{"compound": "SnAsTe3", "space_group": "R3m", "method": "r2SCAN meta-GGA", "bulk modulus [GPa]": 26}
{"compound": "ScMgBaF7", "space_group": "P2_1/c", "method": "r2SCAN+U", "shear modulus [GPa]": 28, "modulus of elasticity [GPa]": 73}